Simulation summary

C (Fd-3m), S on C's site next to Si on C's site, charge -1, spin 1/2, about Cs symmetry, nucleus: Si with 3 C at 1.72 to 1.73 Å and 1 S at 1.93 Å, part of the defect, 2.73 Å from the atom with the most spin | HSE06 hybrid DFT | Voronoi spin population of the atom 0.012 electrons | N_s↑ − N_s↓ in the atom's PAW sphere 0.003 electrons | PAW-sphere p spin population of the atom -0.001 electrons | d contribution to the site's PAW-sphere spin magnetisation 0.005 electrons
Si, Se–O complex (Se_Si–O_i), charge +1, spin 1/2, about Cs symmetry, nucleus: Si with 1 O at 1.60 Å, 2 Si at 2.32 Å and 1 Se at 2.44 Å, 4.09 Å from the atom with the most spin | HSE06 hybrid DFT (remark: probably depends on the cell's size) | Voronoi spin population of the atom 0.063 electrons | N_s↑ − N_s↓ in the atom's PAW sphere 0.002 electrons | PAW-sphere p spin population of the atom 0.017 electrons | d contribution to the site's PAW-sphere spin magnetisation 0.002 electrons
GaAs, Pd replacing Ga (Pd_Ga), charge 0, spin 3/2, about Td symmetry, nucleus: Ga with 4 As at 2.45 to 2.46 Å, 3.99 Å from the atom with the most spin, mean of 12 alike | r2SCAN on HSE06 geometries (remark: the ground state is unsure) | Voronoi spin population of the atom 0.022 electrons
GaP, Sn replacing P (Sn_P), charge +1, spin 1, about C3v symmetry, nucleus: P with 4 Ga at 2.34 to 2.36 Å, 3.9 Å from the atom with the most spin, mean of 3 alike | PBEsol on HSE06 geometries (remark: the ground state is unsure) | Voronoi spin population of the atom 0.020 electrons
A-type La2O3, Hf–vacancy complex (Hf_La–v_La), charge -1, spin 1/2, about C1 symmetry, nucleus: La with 7 O at 2.35 to 2.77 Å, 2.5 Å from the atom with the most spin | PBEsol on HSE06 geometries (remark: this charge is never the stable one; not fully relaxed) | Voronoi spin population of the atom 0.014 electrons
4H-SiC (P6_3mc, No. 186), P replacing Si neighboring vanadium replacing Si, 4H polytype, charge 0, spin 1, on the quasi-cubic site of Si and the quasi-cubic site of Si, about C1 symmetry, nucleus: Si with 4 C at 1.83 to 1.93 Å, 3.08 Å from the atom with the most spin | DD-PBE0 on HSE06 geometries | Voronoi spin population of the atom 0.010 electrons
rutile SnO2, In–N complex (In_Sn–N_O), charge +3, spin 1/2, about C1 symmetry, nucleus: Sn with 6 O at 2.02 to 2.35 Å, 3.38 Å from the atom with the most spin | r2SCAN on HSE06 geometries | Voronoi spin population of the atom 0.002 electrons
alpha-Al2O3, Ru in an interstitial position (Ru_i), charge +1, spin 1/2, about Ci symmetry, nucleus: Al with 6 O at 1.84 to 1.97 Å, 3.67 Å from the atom with the most spin, mean of 2 alike | HSE06 hybrid DFT | Voronoi spin population of the atom 0.001 electrons
GaN, As–Fe complex (As_N–Fe_Ga), charge 0, spin 5/2, about C3v symmetry, nucleus: Fe with 3 N at 1.95 Å and 1 As at 2.30 Å, part of the defect and with the most spin | HSE06 hybrid DFT | Voronoi spin population of the atom 4.000 electrons | N_s↑ − N_s↓ in the atom's PAW sphere 0.020 electrons | PAW-sphere p spin population of the atom 0.089 electrons | d contribution to the site's PAW-sphere spin magnetisation 3.797 electrons
MgO, F–Sc complex (F_O–Sc_Mg), charge +1, spin 1/2, about C2v symmetry, nucleus: F with 5 Mg at 2.08 to 2.24 Å and 1 Sc at 2.26 Å, part of the defect, 2.26 Å from the atom with the most spin | HSE06 hybrid DFT | Voronoi spin population of the atom 0.042 electrons | PAW-sphere p spin population of the atom 0.008 electrons
ZrSiO4 (I41/amd), F on O's site next to F on O's site, charge +1, spin 1/2, about C2 symmetry, nucleus: Zr with 6 O at 2.14 to 2.33 Å and 2 F at 2.32 Å, with the most spin | PBEsol on HSE06 geometries (remark: this charge is never the stable one) | Voronoi spin population of the atom 0.595 electrons
monoclinic ZrO2 (P21/c), F on O's site next to interstitial F, charge -1, spin 1/2, on the O site with 3 Zr at a mean 2.09 Å, about C1 symmetry, nucleus: F with 3 Zr at 2.24 to 2.52 Å, 1 F at 2.27 Å and 4 O at 2.36 to 2.54 Å, part of the defect, 2.52 Å from the atom with the most spin | PBEsol on HSE06 geometries | Voronoi spin population of the atom 0.015 electrons
quartz (SiO2) (P3_221, No. 154), S–S complex (S_O–S_O), charge +1, spin 1/2, about C2 symmetry, nucleus: Si with 3 O at 1.59 to 1.60 Å and 1 S at 2.13 Å, 2.13 Å from the atom with the most spin, mean of 2 alike | DD-PBE0 on HSE06 geometries | Voronoi spin population of the atom -0.001 electrons
ZrHfO4 (Pc, No. 7), Ta replacing Hf (Ta_Hf), polar orthorhombic phase, Hf and Zr in alternate (001) planes, charge 0, spin 1/2, about C1 symmetry, nucleus: Ta with 7 O at 2.03 to 2.27 Å, part of the defect and with the most spin | r2SCAN on HSE06 geometries | Voronoi spin population of the atom 0.649 electrons
hafnon (HfSiO4), F–La complex (F_O–La_Hf), charge -1, spin 1/2, about Cs symmetry, nucleus: F with 1 Si at 1.85 Å, 1 Hf at 2.37 Å and 1 La at 2.42 Å, part of the defect, 1.85 Å from the atom with the most spin | r2SCAN on HSE06 geometries (remark: this charge is never the stable one) | Voronoi spin population of the atom -0.001 electrons
bixbyite In2O3 (Ia-3), Hg on In's site, charge 0, spin 1/2, on the In site with 6 O at a mean 2.19 Å, about C2 symmetry, nucleus: Hg with 4 O at 2.13 to 2.25 Å, part of the defect, 2.13 Å from the atom with the most spin | r2SCAN on HSE06 geometries | Voronoi spin population of the atom 0.209 electrons